Simulation summary

- TlS (space group I4/mcm): DFT-PBE enthalpy of formation -0.21 eV per atom [observed: formation enthalpy = -52.72 kJ/mol (298 K)]